First-principles data

Q: What does DFT-PBE give for a 2D sheet of WS2 (tungsten disulfide)?
A: The electron affinity χ is 3.76 eV.

Task: estimate the DFT (LDA) result for a 2D sheet of WSe2 (tungsten diselenide) (bilayer, one layer rotated by 180°, Se directly above W).
Answer: electron affinity χ 3.94 eV

Task: estimate the r2SCAN+D3(BJ) result for a 2D sheet of GaSe (gallium selenide) (bilayer, 0° twist, Se atop Se).
Answer: electron affinity χ 3.61 eV

Q: What does r2SCAN+rVV10 give for a sheet of WSTe (two layers, parallel, S over W) (remark: doubtful)?
A: The electron affinity χ is 3.06 eV.

Task: estimate the optB88-vdW result for a 2D sheet of MoTe2 (molybdenum ditelluride) (bilayer, 180° twist, Te above a hollow site).
Answer: electron affinity χ 4.07 eV

Task: estimate the hybrid DFT (HSE06) result for a 2D sheet of Zn2PBr (bilayer, 0° twist, Br atop Zn) (remark: doubtful).
Answer: electron affinity χ 3.56 eV

Task: estimate the DFT (r2SCAN) result for a 2D sheet of MoSe2 (molybdenum diselenide) (double layer, interlayer rotation 180°, Se–Se eclipsed across the interface).
Answer: electron affinity χ 3.95 eV

Task: estimate the rSCAN result for a sheet of ZrS2.
Answer: electron affinity χ 5.37 eV

Q: What does PBE+D3(BJ) give for a 2D sheet of Sb2SeTe2 (bilayer, 0° twist, Te atop Te) (remark: doubtful)?
A: The electron affinity χ is 4.90 eV.

Task: estimate the DFT-PBEsol result for a 2D sheet of WTe2 (tungsten ditelluride) (bilayer, 0° twist, Te atop W) (remark: doubtful).
Answer: electron affinity χ 3.66 eV

Task: estimate the r2SCAN+rVV10 result for a 2D sheet of ScSbTe3 (double layer, interlayer rotation 180°, Te–Te eclipsed across the interface) (remark: doubtful).
Answer: electron affinity χ 3.48 eV

Task: estimate the r2SCAN+D4 result for a 2D sheet of ordered In0.5Ga0.5S (bilayer, 180° twist, S above a hollow site) (remark: doubtful).
Answer: electron affinity χ 4.71 eV

Q: What does hybrid DFT (HSE06) give for a 2D sheet of Bi2Te2Se?
A: The electron affinity χ is 4.36 eV.

Task: estimate the rVV10 result for a 2D sheet of BiSbSe2Te (bilayer, 0° twist, Se atop Te).
Answer: electron affinity χ 5.09 eV

Task: estimate the PBE+D3 result for a 2D sheet of InTe (indium monotelluride) (bilayer, 180° twist, Te above a hollow site).
Answer: electron affinity χ 4.03 eV

Q: What does HSE06@PBE give for a 2D sheet of InSe (indium monoselenide)?
A: The electron affinity χ is 4.13 eV.